{"formula": "an N vacancy near the interface of Si3N4 on the polar faces of Al0.25Ga0.75N", "case": "1.4 Å into the amorphous Si3N4 from interface 2, the N face, (000-1), of Al0.25Ga0.75N against Si3N4, total charge +1, reaction: the N vacancy + H2 → 2 H on its cations", "xc": "r²SCAN", "remark": "one path at one site in one model; the bonds that change differ from those named; not checked against measurements", "reverse barrier [eV]": 1.15}
{"formula": "otherwise H-terminated Ge(001)-(2×1)", "case": "reaction SiH2Cl2(g) → SiH2Cl* + Cl* (dissociative adsorption; SiH2Cl goes to the Ge atom and Cl to the Ga atom) at the two atoms of one dimer (bare Ge and bare Ga), 2.56 nm² surface cell", "xc": "HSE06-D3(BJ)//r2SCAN+rVV10", "remark": "r2SCAN+rVV10 missed its lab check on barriers; its electronic state is in doubt", "reverse barrier [eV]": 1.20}